DFT results

1. lone Hf ad-atom on Rh(110): GGA-PBEsol d<sub>min</sub>(adatom–Rh) at the saddle point of the lowest-energy hopping path 2.38 angstrom, vertical distance above the clean surface's outermost atom at the saddle of the minimum-barrier hop 1.14 angstrom, Bader charge at the transition state of the lowest-barrier hop 1.29 e, adatom local spin magnetic moment, magnitude, by Hirshfeld analysis at the saddle of the minimum-barrier hop 0.00 μB